According to HSE06, the (10-1) surface of Sn5Se4 in P21/c (ending in Se over Sn and Sn, from the bulk band edges) has an ionization potential of 5.23 eV.